Computed values

crystal; space group; functional; nearest neighbours (Ba–Ba) [Å]; nearest neighbours (Sr–Sr) [Å]
ordered Ba0.5Sr0.5; Fd-3m, cubic; DFT-r2SCAN; 4.27; 4.27